| crystal | symmetry | case | functional | remark | result |
|---|---|---|---|---|---|
| Pb5Ge4Si7 | Pm | +3.6% shear strain between [010] and [001] | r2SCAN | - | DOS within ~0.4 eV of EF 0.202 states/eV per atom; E_strain 1.829 meV/atom; shear component of the stress tensor 0.632 GPa |
| WCu3Al2 | P63/mmc | - | PBEsol | - | calculated band gap 0.00 eV |
| VPtS4 | P2/m | - | r²SCAN+rVV10 | - | net spin moment 0.18 μB/atom |
| CrFePt6 | P4/mmm | +1.6% biaxial strain in the (110) plane, other dimensions held | r2SCAN | - | net spin moment 1.03 μB/atom |
| ordered Hf0.5Ti0.5O2 | P-4m2 | - | r2SCAN | doubtful | hole effective mass (harmonic mean over directions) 1.227 m0 |
| RuCo3NiAg3 | P1 | P1 order with 47% unlike pairs | r2SCAN | doubtful | formation energy 0.32 eV per atom |
| Ag2CdPbSSe3 | Amm2 | - | HSE06 | - | calculated band gap 0.00 eV |
| Y3Zn2In3 | P-62m | - | PBEsol | - | formation energy -0.46 eV per atom |